DFT results

Within r2SCAN, Sr₄In₂Zn₆Sn₃Ge₅ (space group Fmm2, #42) ((001) in-plane biaxial strain of +1.5%) is found to have a DOS near E_F (about ±0.4 eV) of 0.200 states/eV per atom, an E_strain of 3.837 meV atom⁻¹ and an average in-plane stress (tensile positive) of 1.654 GPa.

Si₅Te₆ (space group C2/m, #12) was studied in r2SCAN-L, where its DOS near E_F (about ±0.4 eV) equals 0.411 states/eV per atom.

Within r2SCAN-L, PdPtS4 (space group Pca21) is found to have a DOS near E_F (about ±0.4 eV) of 0.666 states/eV per atom.

Within PBEsol, Pt₈GaGe₂ (space group Immm, #71) is found to have a DOS near E_F (about ±0.4 eV) of 0.447 states/eV per atom, a Hill-averaged shear modulus G_H of 51.43 GPa, an isotropic Young's modulus in the Voigt–Reuss–Hill (VRH) scheme of 143.2 GPa, a polycrystalline Poisson's ratio ν (Hill average) of 0.392, a longitudinal sound speed in the polycrystalline material of 4.053 km/s and a speed of sound (shear waves, polycrystal) of 1.709 km/s.